DFT results

Calculations on CsLuP$_2$S$_6$ (space group P$\bar{1}$) with HSE06 yield a calculated VBM–CBM gap of 3.47 eV.
Calculations on Co3FeS4 (space group P-43m) with HSE06 yield a calculated VBM–CBM gap of 0.41 eV.
With r2SCAN, we obtain for Ir$_5$Sn$_6$Bi (space group I4mm) a calculated VBM–CBM gap of 0.00 eV.
Calculations on Lu$_4$SiSe$_3$ (space group I4/mmm) with HSE06 yield a calculated VBM–CBM gap of 0.00 eV.
Calculations on Fr$_2$BaAm$_2$O$_7$ (space group I4/mmm) with r2SCAN yield a calculated VBM–CBM gap of 1.16 eV.
Calculations on Rb2BO3 (space group P63/mmc) with HSE06 yield a calculated VBM–CBM gap of 2.03 eV.
Calculations on AgAuBr$_2$Cl$_2$ (space group C2/c) with HSE06 yield a calculated VBM–CBM gap of 1.62 eV.
With r2SCAN, we obtain for Ir$_2$ZnIn$_4$ (space group R$\bar{3}$m) a calculated VBM–CBM gap of 0.00 eV.
With r2SCAN, we obtain for Y$_2$Pd$_3$Ag$_4$ (space group C2/m) a calculated VBM–CBM gap of 0.00 eV.
Calculations on Ca4ZrN4 (space group P-1) with GW (G0W0 from r2SCAN) yield a calculated VBM–CBM gap of 2.26 eV.
With HSE06, we obtain for C$_{16}$H$_{14}$O$_2$S (space group P$\bar{1}$) a calculated VBM–CBM gap of 2.37 eV.
With HSE06, we obtain for K$_2$PdAs$_2$Se$_6$ (space group P$\bar{3}$) a calculated VBM–CBM gap of 0.82 eV.